Simulation summary

| Formula | System | Method | Remark | Result |
|---|---|---|---|---|
| elementary step NH3* → NH2* + H* on EtCp-covered Rh(111) (1.9 EtCp nm⁻²) | A = 1.57 nm² | harmonic transition-state theory on RPBE//rev-vdW-DF2 | - | log10 of the forward rate constant in s⁻¹ (200 °C) 2.4; log10 of the forward rate constant in s⁻¹ (300 °C) 4.3; log10 of the forward rate constant in s⁻¹ (400 °C) 5.6; log10 of the backward rate constant in s⁻¹ (300 °C, per site at unit coverages) 4.6; log10 of the reaction probability per collision from the gas (300 °C, if the layer doesn't block it) -11.9 |
| the reaction Mo((CH3)3CN)2(N(CH3)2)2* → Mo((CH3)3CN)2(N(CH3)2)* + N(CH3)2* on Mo(321) precovered with 16.2 B per nm² | 1.67 nm² cell | harmonic transition-state theory on RPBE//rev-vdW-DF2 | an adsorbed state may be short-lived; may be too fast, as any rise to the separated fragments isn't counted | log10 of the forward rate constant in s⁻¹ (200 °C) 11.3; log10 of the forward rate constant in s⁻¹ (300 °C) 11.6; log10 of the forward rate constant in s⁻¹ (400 °C) 11.9 |
| reaction Ru(chd)(CO)3* → Ru(cyclo[CH2CHCHCHCHCH])(CO)3* + H* on Ru(10-15) precovered with 11.8 H per nm² | 1.69 nm² cell, chd: 1,3-cyclohexadiene | harmonic transition-state theory on r2SCAN+rVV10//rev-vdW-DF2 | the same calculation in rev-vdW-DF2 missed its lab check on clean surfaces' barriers; an adsorbed state may be short-lived; may be too fast, as any rise to the separated fragments isn't counted | log10 of the forward rate constant in s⁻¹ (200 °C) 8.9; log10 of the forward rate constant in s⁻¹ (300 °C) 9.8; log10 of the forward rate constant in s⁻¹ (400 °C) 10.4 |
| NH2NH* dissociation to NH2N* + H* at the (100) surface of iridium | - | harmonic transition-state theory on optB88-vdW//rev-vdW-DF2 | the same calculation in rev-vdW-DF2 missed its lab check on barriers | log10 of the forward rate constant in s⁻¹ (200 °C) 4.4; log10 of the forward rate constant in s⁻¹ (300 °C) 6.1; log10 of the forward rate constant in s⁻¹ (400 °C) 7.4; log10 of the backward rate constant in s⁻¹ (300 °C, per site at unit coverages) 2.6 |